## La$_{8}$IrPt$_{2}$ (C2/m, No. 12)
DFT-r2SCAN results
enthalpy of formation: -0.7 eV atom⁻¹

## RbSnI$_{2}$Br (P2$_{1}$/m, No. 11)
r2SCAN+rVV10 shifted to the HSE06 gap results
static refractive index n(0): 2.09
electronic part of the relative permittivity (ε$_{el}$): 4.37
index of refraction at 589 nm: 2.22
birefringence Δn at long wavelengths: 0.113
birefringence Δn at 589 nm: 0.139
Abbe number V$_{d}$: 10

## C$_{6}$H$_{5}$Ag$_{2}$BrO$_{5}$S (P2$_{1}$/c, No. 14)
r2SCAN+rVV10 results
m$_{e}$*[010]: 5.8 m_0
effective mass of electrons at an angle of 3° to the normal of the ab plane: 8.8 m_0
electron effective mass at 3° from the a axis: 21 m_0

## Ca$_{2}$ZrS$_{4}$ (Pbam, No. 55)
DFT-r2SCAN results
EFG V$_{zz}$ (Ca): 2.15 ×10²¹ V/m²
Ca quadrupolar asymmetry parameter η$_{Q}$: 0.71
magnitude of the Ca quadrupole coupling constant: 2.12 MHz
highest nuclear quadrupole resonance frequency of calcium: 0.431 MHz
EFG V$_{zz}$ (Zr): -6.36 ×10²¹ V/m²
Zr quadrupolar asymmetry parameter η$_{Q}$: 0.31

## Y$_{2}$MnPt$_{3}$Si$_{4}$ (P$\bar{4}$m2, No. 115)
DFT-r2SCAN results
bulk elastic modulus: 147 GPa

## C$_{16}$H$_{16}$N$_{4}$O$_{4}$ (P$\bar{1}$, No. 2)
DFT-HSE06 results
computed band gap: 3.6 eV

## YMgNi (C2/m, No. 12)
DFT-r2SCAN results
resistivity–mean free path product along the worst axis: 23.3 ×10⁻¹⁶ Ω m²

## Mg7Sb (Fm-3m)
DFT-r2SCAN results
real relative permittivity (n² − k²) at 633 nm: -17
imaginary part of the dielectric function at 633 nm: 35

## Ta5W4Ir (P4/mmm)
DFT-r2SCAN results
Fermi-level DOS projected onto Ta 5d orbitals (per eV per Ta atom): 0.34
Fermi-level DOS projected onto W 5d orbitals (per eV per W atom): 0.51
Fermi-level DOS projected onto Ir 5d orbitals (per eV per Ir atom): 0.51

## TbMn$_{2}$Si$_{2}$ (I4/mmm, No. 139)
DFT-r2SCAN results
intensity reflection coefficient at 450 nm: 44 %
intensity reflection coefficient at 550 nm: 48 %
intensity reflection coefficient at 633 nm: 50 %
intensity reflection coefficient at 650 nm: 51 %

## K3Ce3MgSe8 (R-3m)
r2SCAN+rVV10 results
magnitude of the Mg quadrupole coupling constant: 0.418 MHz
highest nuclear quadrupole resonance frequency of magnesium: 0.125 MHz

## Rb2KMn2F7 (I4/mmm)
r2SCAN+U results
enthalpy of formation: -3.0 eV atom⁻¹

## NbMoNi6 (Pmm2)
DFT-r2SCAN results
stiffness coefficient c$_{44}$: 95.9 GPa
stiffness coefficient c$_{55}$: 71.6 GPa
stiffness coefficient c$_{66}$: 60.7 GPa

## Tl3Sc3PaS8 (R-3m)
r2SCAN+rVV10 results
Pa spin moment magnitude (with SOC): 0.70 Bohr magnetons

## Ca(SH)Br (P6$_{3}$mc, No. 186)
r2SCAN+rVV10 shifted to the HSE06 gap results
E$_{onset}$ (direct absorption, α = 1/μm): 5.42 eV
computed absorption onset energy minus bandgap: 0.08 eV
E$_{onset}$ (direct absorption, α = 10/μm): 5.72 eV
direct-transition absorption coefficient α(589 nm): 0.00 per μm
ideal PCE at 0.5 μm absorber thickness (direct transitions only): 0.0 %

## Ni$_{5}$AuZn$_{4}$ (P4/mmm, No. 123)
DFT-r2SCAN results
imaginary part of the dielectric constant due to interband transitions at 0.5 eV: 52
imaginary part of the dielectric constant due to interband transitions at 0.75 eV: 52
imaginary part of the dielectric constant due to interband transitions at 1 eV: 32
imaginary part of the dielectric constant due to interband transitions at 1.25 eV: 25
imaginary part of the dielectric constant due to interband transitions at 1.5 eV: 20
imaginary part of the dielectric constant due to interband transitions at 2 eV: 13